Calculated properties

amorphous mixed oxide of indium, gallium and zinc in the atomic proportions 5:1:6, O atom (bonded to 1 In, 2 Ga and 1 Zn; 2.88 Å from the defect) at an O vacancy holding one H (charge -1; as H on metal; the missing O was bonded to 1 In, 1 Ga and 1 Zn; nearest metals Ga at 1.8 Å, Zn at 2.1 Å, In at 2.7 Å, In at 3.0 Å and Zn at 3.0 Å) by HSE06 on r²SCAN geometries (remark: such values missed their lab check; a learned potential made the glass; it may ionize in a larger cell; metals trap two of the electrons, and in HSE06 such forms are almost never as stable as charge +1; includes a lasting rearrangement of the glass) => C_Q(¹⁷O) 3.00 MHz
Cl/Si(001)-(2×1), reaction SiH4(g) + Cl* → H* + SiH3Cl(g) (exchange with a surface group; the two bonds swap partners) at a surface Si atom, 2.36 nm² cell by r²SCAN+rVV10 => ZPE shift of the forward reaction barrier, from the adsorbed state 0.01 eV, zero-point vibrational energy (ZPVE) correction to the TS energy, relative to the separated reactants 0.04 eV, ΔE_ZPE of adsorption, prior to reaction 0.03 eV, zero-point vibrational contribution to the energy of reaction, from isolated reactants to isolated products 0.03 eV
InCl3 adsorbed on bare bixbyite In2O3(111), coverage 0.56 per nm², intact by rev-vdW-DF2//r²SCAN+rVV10 (remark: not checked against measurements; counts from the monomer, though the vapour can be largely dimers) => binding energy to the surface (negative if bound) -2.31 eV
clean (1̄11) face of HfO₂ in the monoclinic phase, N atom (bonded to N) of intact adsorbed N2O, coverage 0.76 per nm² by HSE06 ΔSCF on r²SCAN+rVV10 geometries (remark: not checked against measurements; less sure, as electrons probably drifted into a level that the hole pulls down) => N 1s core-level shift with respect to N bound to another N in gaseous N₂O -0.81 eV
reaction cyclo[CH2CH2CHCHCH]* → CpH* + H* on Si-terminated tetragonal MoSi2(112) by harmonic transition-state theory on RPBE//rev-vdW-DF2 => log₁₀(k_−1/s⁻¹), reverse step, per site with θ = 1 for each reacting adsorbate, T = 300 °C 4.2
(111)-oriented germanium in which every top surface atom carries one H atom, etch step (*Ge)3GeF + HCl(g) → (*Ge)2GeClF + *GeH (HCl breaking the Ge-Ge back bond), 1.25 nm² cell by r²SCAN+rVV10 => Δμ_z per cell (TS − initial surface, z pointing out of the surface) -0.08 e Å, q_Hirshfeld(reacting Cl, TS) -0.07 e, q_Hirshfeld(reacting H, TS) -0.01 e, change Δp in the outward component of the cell's electric dipole moment from the starting surface to the final state with products adsorbed -0.10 e Å
gaseous In(O2CH)3, name: tris(formato)indium by r²SCAN-D4//ωB97X-D3(BJ) (remark: not checked against measurements) => vertical ionization potential 10.31 eV, ionization energy (adiabatic, cation rearranged) 10.12 eV, AEA 1.37 eV, anion VDE 3.19 eV
Al(iPr-amd)I2 adsorbed on Al-terminated θ-CuAl2(001), iPr-amd: N,N'-diisopropylacetamidinate by rev-vdW-DF2 (remark: this method missed its lab check on binding energies; some starts fell apart, so it may be short-lived) => ΔG of adsorption at 200 °C and a pressure of 10 Pa, harmonic adsorbate model 0.33 eV, ΔG of adsorption at 300 °C and a pressure of 10 Pa, harmonic adsorbate model 0.69 eV, ΔG of adsorption at 400 °C and a pressure of 10 Pa, harmonic adsorbate model 1.04 eV
amorphous mixed oxide of indium, gallium and zinc in the atomic proportions 10:1:1, H atom (of a hydroxyl; nearest O at 0.974 and 2.40 Å; its O has In at 2.24 Å (which has 5 O), In at 2.29 Å (6 O), In at 2.34 Å (6 O)) at interstitial H (charge +1; as a hydroxyl; nearest metals In at 2.6 Å, In at 2.7 Å, In at 2.8 Å, Ga at 3.0 Å and In at 3.2 Å) by HSE06 on r²SCAN geometries (remark: such values missed their lab check, which had only other elements; a learned potential made the glass) => NQCC C_Q for ²H 0.280 MHz, η (EFG) 0.04
the gas-phase reaction InF3(NH2Me) → InF3 + MeNH2 by a collision-limit estimate on CCSD(T)//PBE0-D3(BJ) (remark: not checked against measurements) => upper limit of log10 k∞ (k∞ in s⁻¹) at 200 °C 0.3, upper limit of log10 k∞ (k∞ in s⁻¹) at 300 °C 3.3, upper limit of log10 k∞ (k∞ in s⁻¹) at 400 °C 5.4
wurtzite ZnO doped with In (4.17% of cation sites), charge-compensated by cation vacancies (2.08% of cation sites), stress-free, one quasi-random Zn45In2O48 cell by DFT-HSE06 (remark: not checked against measurements) => open-circuit longitudinal sound velocity along the c axis 5.99 km s⁻¹
underdense amorphous InGaZnO₄ of density 5.24 g/cm³, O atom (bonded to 2 In and 2 Zn; 3.50 Å from the defect) at interstitial H (charge +1; as a hydroxyl; nearest metals Zn at 2.4 Å, Zn at 2.5 Å, In at 2.7 Å, Ga at 3.5 Å and In at 3.6 Å) by HSE06 on r²SCAN geometries (remark: such values missed their lab check; a learned potential made the glass) => C_Q(¹⁷O) 1.88 MHz
Hf₀.₅Zr₀.₅O₂:(La,Ta) in the polar Pca2₁ phase, on 12.5% and 12.5% of cation sites respectively, stress-free, one quasi-random Hf12Zr12La4Ta4O64 cell, single domain, axis 1 the long one and 3 along the polarization as counted from fluorite by r²SCAN+rVV10 (remark: not checked against measurements; the polar phase is strongly distorted) => piezoelectric stress constant e33 -2.81 C/m², piezoelectric stress constant e31 -2.83 C/m², piezoelectric stress constant e32 -2.39 C/m², piezoelectric stress constant e15 -0.42 C/m², piezoelectric stress constant e24 1.12 C/m²
bare C54-TiSi2(001), reaction Mo(cht)(CO)3 → C10H7MoO3* + H* (by C-H scission; Mo(cht)(CO)3 = tricarbonyl(cycloheptatriene)molybdenum), 1.57 nm² cell, gas at 10 Pa by transition-state theory on rev-vdW-DF2//r²SCAN+rVV10 (remark: this method missed its lab check on sticking probabilities; a lower path may exist; a lower, reacted state exists; assumes that the H is carried off; includes a rearrangement of the surface; other bonds change too; the adsorbed molecule has a nearly broken bond; the slab has a lower form) => lg(r_net / s⁻¹) per site, competing pathways excluded, T = 150 °C -0.4, lg(r_net / s⁻¹) per site, competing pathways excluded, T = 250 °C 1.7, lg(r_net / s⁻¹) per site, competing pathways excluded, T = 350 °C 3.1, lg(r_net / s⁻¹) per site, competing pathways excluded, T = 450 °C 3.8
amorphous In-Ga-O with In:Ga = 1:2, O atom (bonded to 1 In and 2 Ga; 2.83 Å from the defect) at interstitial H (charge -1; as H on metal; nearest metals Ga at 1.8 Å, In at 1.9 Å, In at 2.7 Å, Ga at 2.9 Å and Ga at 3.4 Å) by DFT-r2SCAN (remark: such values missed their lab check; a learned potential made the glass; usually not the lowest form at this charge) => C_Q(¹⁷O) 4.26 MHz, η (EFG) 0.62
hydrolytic cleavage of the silicon–oxygen bond of the SiO₂ model compound SiF₃-OSi(OH)₃ by H₃O⁺ in aqueous acid, 3 further explicit waters, etchant at 1 mol/L, associative path by ωB97M-V/C-PCM//B3LYP-D4 (remark: this method missed its lab check; probably too high, as the hydronium must stay beside the bond) => overall free-energy barrier ΔG‡ (25 °C, largest climb from the reactants or any earlier minimum) 83.0 kJ mol⁻¹, decadic logarithm of the Eyring–Polanyi rate per bond in s⁻¹ at 25 °C with etchant at 1 mol dm⁻³ -1.8
h-BN-like AlN with 8.33% Gd substitution on the cation sublattice, layers constrained to be planar, clamped to the wurtzite phase's (0001) plane at +1% biaxial strain, one quasi-random Al44Gd4N48 cell by DFT-r2SCAN (remark: not checked against measurements) => total energy difference with respect to the wurtzite-phase film 359.4 meV per formula unit
anatase TiO2 with 2 Dy for Ti and 1 O vacancy in 8 formula units, lowest arrangement found, stress-free, space group P1 by r²SCAN+rVV10 (remark: not checked against measurements; the anatase cell is probably only metastable; the anatase cell is partly reconstructed) => mean Ti–X distance (X = bonded atom) 1.900 angstrom, minimum Ti bond distance d_min 1.734 angstrom, effective number of neighbours coordinating titanium 4.9, maximum Ti displacement from the ideal position 0.71 angstrom, mean Dy–X distance (X = bonded atom) 2.263 angstrom, minimum Dy bond distance d_min 2.139 angstrom
amorphous MoO₃ with 4.1 OH/nm² (model of the native oxide on Mo), reaction BuSH → SBu* + H* (by S-H scission; BuSH = butanethiol), 1.46 nm² cell by rev-vdW-DF2//r²SCAN+rVV10 (remark: not checked against measurements; one patch of a glass that a learned potential made) => reaction energy with the products still adsorbed, referenced to the separated reactants 0.08 eV
gas-phase dissociative electron attachment e⁻ + CH2NH2 → CH2=NH + H⁻, parent molecule: aminomethyl radical by ωB97M-V//ωB97X-D3(BJ) (remark: not checked against measurements) => thermodynamic threshold energy at 0 K 0.86 eV
bare Ru(101̄0) slab, surface Ru atom (bonded to 12 Ru; 2.2 Å below the surface's top heavy atom; one of 8 alike) by PBEsol ΔSCF on r²SCAN+rVV10 geometries => Ru 3d5/2 binding energy (referenced to the Fermi level, calibrated to one measured line) 280.13 eV, ΔBE(Ru 3d5/2) vs. the substrate peak 0.14 eV
CHOH/NiSi(010) (Ni/Si-terminated, axis convention b < a < c) by optB88-vdW//rev-vdW-DF2 (remark: the same calculation in rev-vdW-DF2 missed its lab check) => formation energy relative to CH₄(g), H₂O(g) and H₂(g) 1.00 eV
N-covered RuAl(110) at a coverage of 4.0 N atoms/nm², starting from the clean surface, 1.00 nm² cell by RPBE//r²SCAN+rVV10 (remark: r2SCAN+rVV10 missed its lab check on level shifts; r2SCAN+rVV10's magnetism here may be an artefact) => work function (WF) 5.02 eV, shift in work function (ΔΦ) caused by the surface modification 0.44 eV
amorphous In-Ga-Zn oxide (In:Ga:Zn = 1:4:1), O atom (neighbours Ga at 1.81 Å (which has 4 O), Ga at 1.84 Å (4 O), Ga at 2.01 Å (5 O); 2.26 Å from the defect) at an O vacancy holding one H (charge +1; as H on metal; the missing O was bonded to 3 Ga; nearest metals Ga at 1.8 Å, Ga at 2.0 Å, Ga at 2.1 Å, Ga at 2.8 Å and Ga at 3.4 Å) by DFT-r2SCAN (remark: such values missed their lab check; a learned potential made the glass) => C_Q(¹⁷O) 6.12 MHz, η (EFG) 0.50
nitrogen-on-oxygen substitutional defect in amorphous indium-gallium-zinc oxide (In:Ga:Zn molar ratio of 2:1:2), at an O site originally bonded to Zn at 1.93 Å, Zn at 1.93 Å, In at 2.16 Å, In at 2.22 Å by DFT-HSE06 (remark: a learned potential made the glass; not checked against measurements, and a related check on crystals missed; the RPA puts such levels lower in energy; one site in one model) => charge-state transition level (+1/-1) under the CBM 0.95 eV
wurtzite-structure AlN containing 4.17 at.% beryllium and 4.17 at.% silicon relative to total cations, stress-free, one quasi-random Al44Be2Si2N48 cell by DFT (LDA) (remark: not checked against measurements) => lattice parameter a 3.072 angstrom, cell parameter c 4.920 angstrom
gas-phase dissociation TeMeBr → TeMe + Br by B2GP-PLYP-D3(BJ)//ωB97X-D3(BJ) (remark: not checked against measurements) => BDE(0 K) 2.12 eV
bond scission of adsorbed SiH₂Cl₂ that gives SiHCl₂* and H* on molybdenum (111) by r²SCAN+rVV10//rev-vdW-DF2 (remark: not checked against measurements) => energy change of the surface reaction, each species adsorbed on its own -0.98 eV
gas-phase abstraction Ru(C2H5)Cp(CO)2 + CH3 → Ru(CH3CH)Cp(CO)2 + CH4 by ωB97M-V//ωB97X-D3(BJ) (remark: this method missed its lab check on transition metals' reaction enthalpies) => H(products) − H(reactants) at 298 K -34.7 kJ mol⁻¹, Δ_rG(100 °C, 1 bar) -36.3 kJ mol⁻¹, Δ_rG(200 °C, 1 bar) -36.4 kJ mol⁻¹, Δ_rG(300 °C, 1 bar) -36.3 kJ mol⁻¹, Δ_rG(400 °C, 1 bar) -36.1 kJ mol⁻¹
monoclinic (P21/c) ZrO2 with Ge on 3.12% of the cation sites, stress-free, one quasi-random Zr31GeO64 cell by r²SCAN+rVV10 => monoclinic cell angle 99.0 degrees, cell volume normalised by the number of cation sites 34.99 Å^3
cobalt (Co) in P6₃/mmc, cleavage along a (0001) plane decorated with C interstitials, 4.78 C per nm² or 1 per 4 primitive cells of the plane, neutral cell, cut between atomic planes 1.98 Å apart by DFT-PBEsol => largest site magnetic moment with the two halves pulled rigidly apart by 2.2 Å 1.86 μB, max. atomic magnetic moment (rigid cleavage, fully separated) 1.86 μB
amorphous SiO₂ surface with 4.1 OH nm⁻², etch step (*O)3Si(OH) + HF(g) → (*O)3SiF + H2O(g) (HF replacing OH, with a neighbouring group of the surface as the proton's relay), at a site where one Si atom starts bonded to O at 1.59, O at 1.61, O at 1.64, O at 1.65 Å, 1.45 nm² cell by transition-state theory on rev-vdW-DF2//r²SCAN+rVV10 (remark: r2SCAN+rVV10 missed its lab check on barriers; one patch of a glass that a learned potential made; one site of one small amorphous model; the surface is metastable, as it has a lower form) => log10 of the rate per empty site in s⁻¹ for gas-phase reactant at 1 Torr crossing the barrier at 250 °C 1.9, log10 of the rate per empty site in s⁻¹ for gas-phase reactant at 1 Torr crossing the barrier at 600 °C 1.8, log10 k (k in s⁻¹) at 25 °C, starting from the adsorbed state -0.1, log10 k (k in s⁻¹) at 250 °C, starting from the adsorbed state 4.8, log10 k (k in s⁻¹) at 600 °C, starting from the adsorbed state 7.4